Calculated properties

H interstitial in amorphous InGaZnO₄ (cooling rate 3 K/ps), 168-atom sample no. 8, Fermi level at the conduction band minimum, against ½H2
functional: DFT (r2SCAN)
remark: a learned potential made the glass; not checked against measurements
formation energy of the energetically most favourable site, charge +1: -1.21 eV
E_form at the most stable site (q = -1, hydride only for q = -1): 0.67 eV